First-principles data

formula & space group & system & method & result \\
\hline
BaInVF6 & P3m1, trigonal & spins 120° spiral & r2SCAN & highest spin moment of any atom 1.523 μ_B; relative energy (FM start = 0) 0.004 meV per V atom \\
CaLa2RhO6 & R-3 & -2.25% biaxial strain in the (0001) plane & HSE06 & highest spin moment of any atom 0.739 μ_B \\